First-principles data

SiO2 (silicon(IV) oxide) (space group C2/c), (010) plane strained biaxially by -0.8% by non-SCC DFTB (tight binding) → strain energy 0.546 meV/atom, average in-plane stress (tensile positive) -0.783 GPa